{"formula": "xenotime-type lutetium arsenate", "case": "start: r²SCAN", "xc": "G₀W₀@r2SCAN", "lowest direct r2SCAN+G0W0 bandgap [eV]": 7.09, "offset of the smallest direct gap above the band gap in G0W0 starting from r2SCAN [eV]": 0.05}